Simulation summary

crystal, space group, system, functional, surface formation energy [J m⁻²]
copper vanadium oxide (CuV₈O₂₀), "Amm2, no. 38", (010) surface plane, r2SCAN meta-GGA, 0.62
CN₄Ta₅, "P6̄m2, no. 187", (101̄1) surface plane, r2SCAN meta-GGA, 3.00
intermetallic Fe₆CoIrPt, "P3̄m1, no. 164", (112̄1) surface plane, r2SCAN meta-GGA, 2.46
BaNb5O8, P4/m, (100) surface, r2SCAN meta-GGA, 1.07